DFT results

Compound, Space group, System, Functional, Remark, Result
RbYCdN2, P-4m2, -, hybrid DFT (HSE06), -, calculated electronic band gap 1.00 eV
Ga₃AlAs₂Sb₂, P1, P1 order with 46% unlike pairs, PET-OMat-S (machine-learned potential), -, longitudinal sound velocity vl (polycrystalline) 4.424 km/s; transverse sound velocity vt of the polycrystalline aggregate 2.571 km/s; elastic Debye temperature θD 283.4 K
Ti₂HfSn₃O₉, Cmmm, at 2 GPa, PET-MAD-S 1.6 (machine-learned potential), -, cell volume per atom 12.8 Å³ per atom
CaCl2-type CaBr₂, -, "+1% uniaxial strain along [010], other dimensions held", DFT-PBEsol, without LO-TO splitting, ω_max(Γ) 209 cm-1